DFT results

compound, space group, case, functional, remark, result
c-elemental silicon, -, "complex of B on a lattice site and Au on a lattice site, charge +1, spin 1/2, about C3v symmetry, nucleus: B with 3 Si at 2.06 Å and 1 Au at 2.23 Å, part of the defect and with the most spin", DFT-HSE06, sensitive to the k-mesh, e²qQ/h for ¹¹B 0.80 MHz; nuclear quadrupole coupling asymmetry η 0.00; ∫(ρ↑ − ρ↓) dV over the atom's Voronoi cell 0.290 electrons; atomic s spin population ρs (PAW sphere) 0.011 electrons; PAW-sphere p spin population of the atom 0.141 electrons
"aqueous conversion of [PbCl3]⁻ (trigonal pyramidal, singlet) to [PbCl3(H2O)]⁻ (seesaw, singlet)", -, equation balanced using liquid H2O, LC-ωPBE-D3(BJ)/SMD//B3LYP-D4 with no outer waters, not checked against measurements, standard-state Gibbs free energy change (25 °C) 28.9 kJ/mol
bare Al(111), -, "surface Al atom (bonded to 9 Al, and to Mo of the adsorbate; 0.1 Å below the adsorbate-free surface's top heavy atom; one of 3 alike) beside the adsorbed product of the step MoO2Cl2 → MoOCl2* + O*, coverage 0.91 per nm²", PBEsol ΔSCF on r2SCAN+rVV10 geometries, "its lab check passed, but had no case like this; the product may have lower forms", aluminum 2p3/2 electron binding energy below the Fermi level after calibration against a single experimental peak 72.49 eV; Al 2p3/2 core-level shift with respect to the substrate line -0.15 eV
HfO2 on GaN(0001), -, mean line of the regular Hf atoms inside the amorphous HfO2 in a stack, r2SCAN ΔSCF on HSE06 geometries, one small model of the interface, "Hf 4f core-level shift vs. HfF4 gas (solid BE from the GaN VBM, gas BE from the vacuum level) -10.08 eV"
quartz (silicon(IV) oxide), P3221, "complex of the Li interstitial and a C dopant on a Si site, C2 geometry, q = +1", RPBE at r2SCAN's lattice, -, average distance between the defect C atom and 2 neighboring O atoms 1.377 Å
pristine Cu(111) compared to a-HfO2 with a surface OH density of 6.7 per nm², -, "initial uptake of tetrakis(tert-butoxo)hafnium with no inhibitor, precursor partial pressure 10 Pa", transition-state theory on r2SCAN+rVV10 (no better than guessing on published processes), "this method missed its lab check on sticking probabilities; first steps on ideal surfaces, not a film's selectivity; one patch of a glass that a learned potential made; the limits are for a further step that takes 1 s or no time; this approach missed its lab check on selectivity", lower limit of log10 of the uptake-rate ratio Cu(111)/HfO2 at 350 °C -3.9; upper limit of log10 of the uptake rate on Cu(111) over that on HfO2 at 350 °C -0.2
boron-doped wurtzite AlN (4.17% of cation sites), -, "(0001)-oriented film at +1% biaxial strain, single Al46B2N48 special quasirandom structure, lowest unconstrained polarization-switching path found for 48 formula units", HSE06 on r2SCAN+rVV10 geometries, not checked against measurements, ferroelectric switching barrier 80.5 meV per formula unit
h-BN, P63/mmc, "C on B's site, at the measured lattice, charge 0, spin 1/2, about C3v symmetry, nucleus: N with 3 B at 1.44 to 1.45 Å, 3.24 Å from the atom with the most spin", PBEsol on HSE06 geometries, -, isotropic hyperfine parameter A_iso of ¹⁴N 0.71 MHz; b(¹⁴N) in A∥ = a + 2b 0.12 MHz; quadrupolar coupling constant CQ for nitrogen-14 0.16 MHz; ∫(ρ↑ − ρ↓) dV over the atom's Voronoi cell 0.004 electrons
supported Co_4 cluster on a graphene sheet, -, "most stable cluster geometry obtained, surface reaction not included", r2SCAN+rVV10, "this method missed its lab check; the reference is hcp Co, though this method puts fcc lower", E/atom above the bulk metal 2.66 eV
reaction AlCpI2* → AlI2* + (Cp)* on Al/Co-terminated CoAl(110), -, -, r2SCAN+rVV10//rev-vdW-DF2, "this method puts whole depositions too far uphill; a bond is so stretched that an adsorbate may be little more than its pieces; close to its periodic image, so may depend on the cell's size; the slab's lower magnetic state isn't used", "surface reaction energy ΔE, each adsorbate in its own cell 0.46 eV"
reaction Ru(C6H6)(chd)* → Ru(C6H6)* + chd* on Ru/Si-terminated CsCl-type RuSi(110), -, "chd: 1,3-cyclohexadiene", RPBE//rev-vdW-DF2, this method puts whole depositions too far uphill, "surface reaction energy ΔE, each adsorbate in its own cell -1.32 eV"
gaseous InH(NH2)2, -, name: diamidohydridoindium, ωB97M-V//ωB97X-D3(BJ), -, change in cation energy upon geometry optimization from the neutral structure -0.52 eV